DFT results

We ran HSE06@PBE on orthorhombic Li3PS2Se2 (110) (Fmm2, orthorhombic) (8.7 Å film) (remark: doubtful: the step to a band edge, which was taken from another method's bands, may not hold here) and found that its electron affinity is 3.23 eV.